First-principles data

According to derived from HSE06, and from the study of self-trapping (r²SCAN, with the carrier's self-interaction removed), Ca10(O2)(PO4)6 in P-3 has a theoretical energy gap minus the level depth of the self-trapped hole polaron of 1.88 eV.
According to derived from HSE06, and from the study of self-trapping (r²SCAN+rVV10, with the carrier's self-interaction removed), CdMoTeO6 in P-421m has a theoretical energy gap minus the level depth of the self-trapped hole polaron of 2.84 eV.
According to derived from HSE06, and from the study of self-trapping (r²SCAN+rVV10, with the carrier's self-interaction removed), orthorhombic Cl₄Cs₂Ge in Pnma, no. 62 has a theoretical energy gap minus the level depth of the self-trapped hole polaron of 2.05 eV.
According to derived from HSE06, and from the study of self-trapping (r²SCAN+rVV10, with the carrier's self-interaction removed), monoclinic Al₁₆O₂₃ in C2, no. 5 has a theoretical energy gap minus the level depth of the self-trapped hole polaron of 2.52 eV.
At the derived from HSE06, and from the study of self-trapping (r²SCAN, with the carrier's self-interaction removed) level, cubic Cl₈CuLi₇ in Fm3̄m, no. 225 shows a theoretical energy gap minus the level depth of the self-trapped hole polaron of 2.91 eV.
According to derived from HSE06, and from the study of self-trapping (r²SCAN+rVV10, with the carrier's self-interaction removed), Mg7Zn8AlOF31 in Cmm2 has a theoretical energy gap minus the level depth of the self-trapped hole polaron of 2.35 eV.
According to derived from HSE06, and from the study of self-trapping (r²SCAN, with the carrier's self-interaction removed), Cs2TeO4 in Pnma has a theoretical energy gap minus the level depth of the self-trapped hole polaron of 2.58 eV.
At the derived from HSE06, and from the study of self-trapping (r²SCAN, with the carrier's self-interaction removed) level, Li2La8Si6O24(O2) in P-3 shows a theoretical energy gap minus the level depth of the self-trapped hole polaron of 2.09 eV.
According to derived from HSE06, and from the study of self-trapping (r²SCAN+rVV10, with the carrier's self-interaction removed), KSnF3 in P-1 has a theoretical energy gap minus the level depth of the self-trapped hole polaron of 2.27 eV.